AtSbTe [P3m1] was studied in r2SCAN+rVV10, where its nearest neighbours (Sb–Te) equals 2.98 Å and its nearest neighbours (Sb–At) equals 3.28 Å.
Within r2SCAN+rVV10, LaHBrF [R-3m] is found to have a hole mass (in the ab plane) of 2.9 m_e and a hole mass (along c) of 1.3 m_e.
NpRh2Si2 [I4/mmm] was studied in r2SCAN, where its formation energy equals -1.04 eV per atom.
AgF4Ra [I4/mcm] was studied in HSE06, where its calculated least direct gap equals 3.14 eV and its calculated band gap with spin-orbit coupling equals 2.96 eV.